Computed values

L10 NiMn [P4/mmm, No. 123], (110) surface plane, 6.1 Å thin film by PBE → DOS near EF (about ±0.2 eV) 0.750 states/eV per atom, spin polarization near the Fermi level -27.64 %, maximum local spin moment 3.758 μB